Simulation summary

- InCu2Au (I-4m2, tetragonal), In_Au^{×}, 36-atom supercell, referenced to the pure elements: optPBE-vdW (remark: doubtful: it includes the strain energy of another functional's geometry) energy of formation 1.06 eV
- Ga5Cu6Hf3 (C2/m, monoclinic), V_Ga^{×} (5-fold site), 28-atom supercell, referenced to the pure elements: optPBE-vdW (remark: doubtful: it includes the strain energy of another functional's geometry) energy of formation 1.48 eV
- ScSbSe2Te, V_Se^{×} (next to 2 Sb and 1 Sc) in a sheet, 30-atom supercell, referenced to the pure elements: DFT (PBEsol) energy of formation 2.15 eV
- Cs2TeCl4I2 (I4/m, tetragonal), V_Te^{×}, 36-atom supercell, referenced to the pure elements: r²SCAN+rVV10 energy of formation 3.88 eV